We ran r²SCAN on rhombohedral LiRuO3 (R3c) and found that its incompressibility is 160 GPa. We ran r²SCAN+U+rVV10 on MgMnSiO4 (Pnma) and found that its incompressibility is 133 GPa.